Calculated properties

r2SCAN run on CuHg2BS4 (I-4), at 300 K finished: lattice thermal conductivity = 0.82 W/(m K), isotopically pure lattice thermal conductivity = 0.83 W/(m K), lattice thermal conductivity in 100 nm grains = 0.63 W/(m K), lattice thermal diffusivity = 0.44 mm²/s, isochoric heat capacity = 1.87 MJ/(m³ K), heat capacity weighted anharmonic linewidth percent of frequency = 5.1
r2SCAN run on monoclinic Ag2ZnSiS4 (Pc), temperature: 300 K finished: lattice thermal conductivity (a) = 0.64 W/(m K), lattice thermal conductivity (b) = 0.55 W/(m K), lattice thermal conductivity (c) = 0.62 W/(m K)
r2SCAN+rVV10 run on rhombohedral MnInGaS4 (R3m), temperature: 600 K (remark: metallic, and in good metals electrons carry most of the heat; the lattice part leaves out scattering by electrons, so may be too high) finished: lattice thermal conductivity = 2.1 W/(m K), isotopically pure lattice thermal conductivity = 2.2 W/(m K), lattice thermal conductivity in 100 nm grains = 1.7 W/(m K), lattice thermal diffusivity = 1.1 mm²/s, isochoric heat capacity = 1.87 MJ/(m³ K), heat capacity weighted anharmonic linewidth percent of frequency = 5.6
r2SCAN run on orthorhombic CaSc2O4 (calcium scandate) (Pnma), temperature: 600 K finished: lattice thermal conductivity = 3.7 W/(m K), isotopically pure lattice thermal conductivity = 3.7 W/(m K), lattice thermal conductivity in 100 nm grains = 3.3 W/(m K), lattice thermal diffusivity = 1.1 mm²/s, isochoric heat capacity = 3.30 MJ/(m³ K), heat capacity weighted anharmonic linewidth percent of frequency = 4.4
r2SCAN run on orthorhombic Ba2GeS3F2 (Pnma), temperature: 300 K finished: lattice thermal conductivity (a) = 3.6 W/(m K), lattice thermal conductivity (b) = 2.5 W/(m K), lattice thermal conductivity (c) = 2.3 W/(m K)
r2SCAN+rVV10 run on monoclinic AgMg2InSe4 (Cm), temperature: 300 K finished: lattice thermal conductivity (a) = 0.78 W/(m K), lattice thermal conductivity (b) = 1.5 W/(m K), lattice thermal conductivity (c) = 0.96 W/(m K)
r2SCAN+U run on BiNiO3 (R3), at 300 K finished: lattice thermal conductivity = 5.3 W/(m K), isotopically pure lattice thermal conductivity = 5.3 W/(m K), lattice thermal conductivity in 100 nm grains = 3.1 W/(m K), lattice thermal diffusivity = 1.9 mm²/s, isochoric heat capacity = 2.78 MJ/(m³ K), heat capacity weighted anharmonic linewidth percent of frequency = 2.4
r2SCAN+rVV10 run on monoclinic CrAsSe4 (C2/m), temperature: 300 K (remark: metallic, and in good metals electrons carry most of the heat; the lattice part leaves out scattering by electrons, so may be too high) finished: lattice thermal conductivity (a) = 3.0 W/(m K), lattice thermal conductivity (b) = 7.5 W/(m K), lattice thermal conductivity (c) = 9.7 W/(m K)
r2SCAN+U run on triclinic MnV(PO4)2F2 (P-1), temperature: 300 K finished: lattice thermal conductivity (a) = 7.2 W/(m K), lattice thermal conductivity (b) = 6.7 W/(m K), lattice thermal conductivity (c) = 6.8 W/(m K)
r2SCAN run on orthorhombic In2Ga3P3S3 (Pmm2), temperature: 300 K finished: lattice thermal conductivity = 7.2 W/(m K), isotopically pure lattice thermal conductivity = 7.4 W/(m K), lattice thermal conductivity in 100 nm grains = 4.5 W/(m K), lattice thermal diffusivity = 4.5 mm²/s, isochoric heat capacity = 1.59 MJ/(m³ K), heat capacity weighted anharmonic linewidth percent of frequency = 1.4
r2SCAN run on tetragonal BaCdPF (P4/nmm), temperature: 300 K finished: lattice thermal conductivity = 4.3 W/(m K), isotopically pure lattice thermal conductivity = 4.3 W/(m K), lattice thermal conductivity in 100 nm grains = 2.9 W/(m K), lattice thermal diffusivity = 2.5 mm²/s, isochoric heat capacity = 1.74 MJ/(m³ K), heat capacity weighted anharmonic linewidth percent of frequency = 2.1
r2SCAN run on MgInRhO4 (P4122), at 300 K finished: lattice thermal conductivity (a) = 22 W/(m K), lattice thermal conductivity (b) = 22 W/(m K), lattice thermal conductivity (c) = 26 W/(m K)